Calculated properties

[r²SCAN] HfSn3Se6S2, 2D slab, biaxially strained in plane by -0.75%: average electron effective mass = 0.31 mₑ
[SevenNet-l3i5 (machine-learned potential)] Cd2ZnSSe2 in I-4m2: formation enthalpy = -0.66 eV/atom
[r²SCAN+rVV10] Mo3S5Te, 2D slab: average electron effective mass = 0.70 mₑ
[r²SCAN] rock-salt LaN in Fm-3m, under biaxial strain of +3% in the (001) plane: E_strain = 21.93 meV atom⁻¹, mean in-plane normal stress in the tension-positive convention = 5.959 GPa